First-principles data

We ran PBEsol on tetragonal Lu3BiO4Br4 in I4mm, #107 and found that its conduction-band effective mass is 0.46 mₑ.
When monoclinic Be2Zn2STe3 in Pm, #6 is calculated with r2SCAN, the conduction-band effective mass is 0.23 mₑ.
We ran LDA on monoclinic Li2CdSiSeSTe2 in Cm, #8 (remark: doubtful) and found that its conduction-band effective mass is 0.25 mₑ.
We ran rev-vdW-DF2 on rhombohedral NaRhSe2 in R-3m, #166 and found that its conduction-band effective mass is 0.26 mₑ.
We ran r2SCAN on monoclinic Ba2CuAgCd2S5 in Cm, #8 and found that its conduction-band effective mass is 0.27 mₑ.
When tetragonal Ba2Mg2As2O in I4/mmm, #139 is calculated with TASK, the conduction-band effective mass is 0.28 mₑ.
We ran v2-sregTM on Ga6NP5 in Pmm2 and found that its conduction-band effective mass is 0.12 mₑ.
We ran HISS on orthorhombic NaLi2Zr3Rh3Sn3 in Imm2, #44 (remark: doubtful) and found that its conduction-band effective mass is 1.78 mₑ.
When IrSbTe in Pca21 is calculated with optB88-vdW, the conduction-band effective mass is 0.67 mₑ.
We ran r²SCAN+rVV10 on tetragonal Sr2ZnO2Cl2 in I4/mmm, #139 and found that its conduction-band effective mass is 0.40 mₑ.
We ran vdW-DF3-opt1 on SrTiP2O8 in P-3 and found that its conduction-band effective mass is 3.86 mₑ.
When triclinic GaPOSe2S in P1, #1 is calculated with r²SCAN+D3(BJ) (remark: doubtful), the conduction-band effective mass is 0.90 mₑ.
We ran r²SCAN+D3(BJ)-ATM on rhombohedral KN3 (potassium azide) in R-3m, #166 and found that its conduction-band effective mass is 1.05 mₑ.
When monoclinic Pb4Te2Br3Cl in Cm, #8 is calculated with rSCAN, the conduction-band effective mass is 0.25 mₑ.
We ran TM on tetragonal Mg2SiGeSb4 in I-4, #82 and found that its conduction-band effective mass is 0.37 mₑ.
When triclinic PbCuAgGeS3Se in P1, #1 is calculated with WC (remark: doubtful), the conduction-band effective mass is 0.43 mₑ.
When trigonal Na2InScS4 in P-3m1, #164 is calculated with r²SCAN-L, the conduction-band effective mass is 0.77 mₑ.
We ran PBEsol on monoclinic KRbAl2S4 in Pm, #6 and found that its conduction-band effective mass is 0.37 mₑ.
We ran r2SCAN on tetragonal B4NAs2Bi in I-4, #82 and found that its conduction-band effective mass is 0.34 mₑ.
We ran LDA on tetragonal MgCdHg2S4 in I-42m, #121 and found that its conduction-band effective mass is 0.08 mₑ.
We ran WC on tetragonal BeAg2GeS4 in I-4, #82 and found that its conduction-band effective mass is 0.19 mₑ.
When Nb2MoO8 in P1 is calculated with LDA, the conduction-band effective mass is 0.75 mₑ.
We ran rMGGAC on tetragonal Na2LiPSe4 in I-4, #82 and found that its conduction-band effective mass is 0.68 mₑ.
We ran mBJ on orthorhombic ZnCd3S2Te2 in Fmm2, #42 and found that its conduction-band effective mass is 0.20 mₑ.
When rhombohedral Cd3MgS2Se2 in R3m, #160 is calculated with PBEsol, the conduction-band effective mass is 0.11 mₑ.
We ran TASK on orthorhombic Cd2SnSe2S2 in Fmm2, #42 and found that its conduction-band effective mass is 0.32 mₑ.
When triclinic Sr2TlInBr5Cl in P1, #1 is calculated with vdW-DF-cx, the conduction-band effective mass is 1.28 mₑ.
We ran r2SCAN on monoclinic Ca2PdPtH8 in C2/m, #12 (remark: doubtful) and found that its conduction-band effective mass is 0.30 mₑ.
When YZnSbS in R-3m is calculated with HLE17, the conduction-band effective mass is 0.11 mₑ.
We ran LMBJ on rhombohedral CaYPS in R3m, #160 and found that its conduction-band effective mass is 0.38 mₑ.
We ran TASK on tetragonal NaAlSe2 in I-42d, #122 and found that its conduction-band effective mass is 0.32 mₑ.
We ran LDA on cubic TiRuAl2 in F-43m, #216 and found that its conduction-band effective mass is 0.41 mₑ.